Simulation summary

formula	space group	case	theory	remark	enthalpy of formation [eV atom⁻¹]
CoWP₂	P6₃/mmc	-	optB86b-vdW	doubtful: it includes the strain energy of another functional's geometry	-0.55
ZnCd₃Hg₂S₆	P1	-	HSE06 hybrid DFT	-	-0.63
Ag₂SiSeTe₂	Cmc2₁	-	GGA-PBEsol	-	-0.08
KIrF6	R-3m	-	mBEEF	doubtful: it includes the strain energy of another functional's geometry	-2.05
Fe₂CoRu₅Ga₈	I4/mmm	-	MACE-MPA-0 (machine-learned potential)	-	-0.24
H₃CdSI₃	P1	-	rVV10	-	-0.46
V₄Ru₈Ga₃Si	Pmmm	-	r2SCAN meta-GGA	-	-0.51
RbSnCl₂I	P1̄	-	MACE-MPA-0 (machine-learned potential)	-	-1.39
Nb₂N₃	Pnma	-	r2SCAN+SOC	doubtful: it includes the strain energy of another functional's geometry	-1.13
BaBi₂O₄	C2/m	-	MS0	doubtful: it includes the strain energy of another functional's geometry	-1.75
LuAgTe₂	P3̄m1	-	r2SCAN+SOC	-	-0.99
Sc5AsSe5	C2/m	-	mBEEF	doubtful: it includes the strain energy of another functional's geometry	-1.77
Sc₂AlIn₃N₆	P31m	-	PET-MAD-S 1.6 (machine-learned potential)	-	-0.94
BaPdGe2	R-3m	-	r2SCAN+SOC	doubtful: it includes the strain energy of another functional's geometry	-0.66
CaScInO4	Cmc21	-	SevenNet-0 (machine-learned potential)	-	-2.71
ZrTaSnSe₆	Cm	free-standing 2D crystal, 1L	HSE06+D3(BJ)	doubtful: it includes the strain energy of another functional's geometry	-0.75
Cs₂InBr₂Cl₃	Fmm2	-	TPSS	doubtful: it includes the strain energy of another functional's geometry	-1.57
Sn₄Se₄S	Cm	-	PBEsol+D3(BJ)	doubtful: it includes the strain energy of another functional's geometry	-0.42
Hf₂TiCu₃Ga₃	Amm2	-	WC	doubtful: it includes the strain energy of another functional's geometry	-0.37
Mg2CdS2Se	Cmc21	-	HSE06 hybrid DFT	-	-1.28
In₂AlF₆	C2/m	-	r2SCAN+D4	-	-2.97
InGaAl₁₀N₁₀As₂	P1	-	TM	doubtful: it includes the strain energy of another functional's geometry	-0.89
BaAlSnH	P3m1	-	GGA-PBEsol	-	-0.56
SnVPtS₆	Cm	-	r2SCAN+D3(BJ)	-	-0.67
Cs₂ThI₆	Fm3̄m	-	r2SCAN meta-GGA	-	-1.82
ZrAg₂	I4/mmm	-	r2SCAN meta-GGA	-	-0.04
Ta₃NbS₈	R3m	-	PET-OMat-S (machine-learned potential)	doubtful: it includes the strain energy of another functional's geometry	-1.04
BaScAuS3	P21/m	-	MACE-MPA-0 (machine-learned potential)	-	-1.48
Pd5Pt7Al4	Amm2	-	r2SCAN meta-GGA	doubtful: it includes the strain energy of another functional's geometry	-0.71
Hf₃Cr₂FeAu₃Si₆	F222	-	SOGGA	doubtful: it includes the strain energy of another functional's geometry	-0.34
LaO2	P-1	-	r2SCAN meta-GGA	-	-3.03
TaWMo3S10	Cm	-	r2SCAN meta-GGA	doubtful: it includes the strain energy of another functional's geometry	-1.02